Computed values

Ga3Al2NP4 [Cm], (010) surface, 5.6 Å film by r2SCAN => ionization energy 5.72 eV
ThSrBr$_6$, point defect I$_{\mathrm{Br}}$ (next to 2 Th) in a sheet, substituted fraction x = 1/24 by PBEsol => ionization energy 6.40 eV
cadmium iodide (CdI$_2$), 2D sheet by r²SCAN+rVV10 => ionization energy 6.64 eV
MnSb2O6 [P-31m], (11-20) surface, 7.8 Å film by HSE12s => ionization energy 7.67 eV
lithium hexafluorophosphate (LiPF$_6$) [Fm-3m], (001) facet, 14.6 Å thick layer by r²SCAN+D4 => ionization energy 10.25 eV
Al$_2$AuAgO$_4$(11-20) surface [P-6m2], 7.2 Å thick layer by HSE12s => ionization energy 4.88 eV
Ge$_2$STe(100) surface [P2$_1$/m], 5.8 Å thick layer by TASK (remark: doubtful: the cell's symmetry or starting geometry may have kept it from a lower structure) => ionization energy 4.23 eV
Cd$_5$MgTe$_6$(010) surface [Cm], 20.6 Å thick layer by HSE06 => ionization energy 5.89 eV
LaCN2F [Cmcm], (100) surface, 3.8 Å film by PBEsol => ionization energy 6.31 eV
monoclinic ordered PbS0.25Se0.25Te0.5 [#8], (010) face, 8.8 Å slab by sX-LDA => ionization energy 5.02 eV
TmSeO3Cl [Pnma], (010) surface, 6.9 Å film by HISS => ionization energy 8.76 eV
Zn$_2$Cd$_3$Se$_2$Te$_3$(100) surface [Imm2], 8.7 Å thick layer by r2SCAN => ionization energy 5.50 eV